Computed values

r2SCAN predicts that Li2CaHfF8 [I-4, no. 82] (at 300 kelvin) has a κL along a of 3.8 W/(m K), a lattice thermal conductivity along the b axis of 3.8 W/(m K) and a κph ∥ c of 4.2 W/(m K).
r2SCAN+rVV10 predicts that Rb4SiTe4 [P42/nmc] has a 1D u_rms(Rb) at 298 K of 0.183 Å, a 1D u_rms(Si) at 298 K of 0.140 Å and a 1D u_rms(Te) at 298 K of 0.167 Å.
r2SCAN + SOC predicts that electrons in CsGa3 [I-4m2] (remark: The undoped crystal's own electrons and holes change the coefficient by 10 μV/K or more up to 10¹⁹ per cm³ at 600 K and up to 10²⁰ at 900 K, and the second set's often at heavier doping and lower temperature too. Those values, of which some even have their sign reversed, hang on the gap, and on giving electrons and holes the same relaxation time. r2SCAN usually makes a gap too narrow. HSE06 gives these bands a gap of 0.43 eV) has a Seebeck coefficient (1e+18 cm⁻³ doping, 600 K) of 7 uV/K, a Seebeck coefficient (1e+19 cm⁻³ doping, 600 K) of -223 uV/K, a Seebeck coefficient (1e+20 cm⁻³ doping, 600 K) of -173 uV/K and a Seebeck coefficient (1e+21 cm⁻³ doping, 600 K) of -71 uV/K.
r2SCAN predicts that BaSr2O3 [Immm] has an avg. on-site spring constant k of Ba of 104 N/m, an avg. on-site spring constant k of Sr of 108 N/m and an avg. on-site spring constant k of O of 76 N/m.
r2SCAN + SOC predicts that ErAgGe [P-62m, no. 189] (remark: The undoped crystal's own electrons and holes change the coefficient by 10 μV/K or more up to 10²⁰ per cm³ at 300 K, up to 10²¹ at 600 K and up to 10²¹ at 900 K, and the second set's often at heavier doping and lower temperature too. Those values, of which some even have their sign reversed, hang on the overlap, and on giving electrons and holes the same relaxation time. r2SCAN can close a real gap. In the DFT code and without spin-orbit coupling, HSE06 gives these bands no gap) has an intrinsic Seebeck coefficient at 300 K of -17 uV/K, an intrinsic Seebeck coefficient at 600 K of -15 uV/K and an intrinsic Seebeck coefficient at 900 K of -8 uV/K.
r2SCAN + SOC gives valence-band holes in TbAgSe2 [I4_1md, no. 109] (remark: The undoped crystal's own electrons and holes change the coefficient by 10 μV/K or more up to 10¹⁸ per cm³ at 900 K, and the second set's often at heavier doping and lower temperature too. Those values hang on the gap, and on giving electrons and holes the same relaxation time. r2SCAN usually makes a gap too narrow. In the DFT code and without spin-orbit coupling, HSE06 gives these bands a gap of 1.43 eV) a maximum S²σ/τ at 300 K of 18 ×10¹⁰ W/(m K² s), a maximum S²σ/τ at 600 K of 37 ×10¹⁰ W/(m K² s) and a maximum S²σ/τ at 900 K of 54 ×10¹⁰ W/(m K² s).
r2SCAN + SOC predicts that TlLuTe2 [R-3m, no. 166] (remark: The undoped crystal's own electrons and holes change the coefficient by 10 μV/K or more up to 10¹⁸ per cm³ at 900 K, and the second set's often at heavier doping and lower temperature too. Those values hang on the gap, and on giving electrons and holes the same relaxation time. r2SCAN usually makes a gap too narrow. HSE06 gives these bands a gap of 0.79 eV) has a Seebeck coefficient at zero doping and 600 K with 1/τ(E) ∝ DOS(E) of 501 uV/K and a Seebeck coefficient at zero doping and 900 K with 1/τ(E) ∝ DOS(E) of 330 uV/K.
r2SCAN+U predicts that α-VO(TeO3) [P21/c] (at 300 K) has a third-order anharmonic force in classically sampled thermal configurations as a percent of the harmonic force of 14, a percent of heat-carrying phonon scattering due to four-phonon processes of 4 and a coherences' conductivity κC as a percentage of total lattice thermal conductivity of 5.